Computed values

## Ca2Mg2GeSi (P4mm, No. 99)
DFT (r2SCAN) results
mean on site force constant (Ca): 58 N/m
mean on site force constant (Mg): 86 N/m
mean on site force constant (Ge): 83 N/m
mean on site force constant (Si): 85 N/m

## MnGeSe3 (R-3, No. 148)
r2SCAN+rVV10 results
mean on site force constant (Mn): 97 N/m
mean on site force constant (Ge): 208 N/m
mean on site force constant (Se): 97 N/m

## thallium(I) oxalate (P2_1/c, No. 14)
r2SCAN+rVV10 results
mean on site force constant (Tl): 44 N/m
mean on site force constant (C): 830 N/m
mean on site force constant (O): 387 N/m

## Gd2ZrO5 (Cmcm)
DFT (r2SCAN) results
mean on site force constant (Gd): 260 N/m
mean on site force constant (Zr): 337 N/m
mean on site force constant (O): 175 N/m

## AlTaO4 (I41/a)
DFT (r2SCAN) results
mean on site force constant (Al): 371 N/m
mean on site force constant (Ta): 502 N/m
mean on site force constant (O): 292 N/m

## KLi2BO3 (Pnma, No. 62)
DFT (r2SCAN) results
mean on site force constant (K): 41 N/m
mean on site force constant (Li): 93 N/m
mean on site force constant (B): 627 N/m
mean on site force constant (O): 297 N/m

## Bi2MgHfO6 (R3, No. 146)
DFT (r2SCAN) results
mean on site force constant (Bi): 184 N/m
mean on site force constant (Mg): 148 N/m
mean on site force constant (Hf): 381 N/m
mean on site force constant (O): 163 N/m

## Cu2ZnSiS4 (Pc)
DFT (r2SCAN) results
mean on site force constant (Cu): 65 N/m
mean on site force constant (Zn): 109 N/m
mean on site force constant (Si): 282 N/m
mean on site force constant (S): 176 N/m